DFT results

According to r²SCAN+rVV10, a neutral N atom on Si's site in (111) face of silicon capped with hydrogen atoms (1.15 nm² cell) (remark: this method missed its lab check; includes a rearrangement of the surface) has a segregation energy E(L1) − E(L8) of -0.77 eV, a layer-8-to-layer-2 segregation energy, negative if favored of -0.67 eV, an E_seg, L8 → L3 (negative if favorable) of -0.21 eV and a segregation energy E(L4) − E(L8) of -0.15 eV.